Calculated properties

Compound  System  Method  Average distance from each atom to its closest neighbor [angstrom]  Vertical distance between the film's topmost and bottommost nuclei [angstrom]  Minimum nearest-neighbour distance [angstrom]
thortveitite (Sc2Si2O7)  (110) slab, 15.2-Å-thick slab  DFT (PBEsol)  1.718  14.36  1.625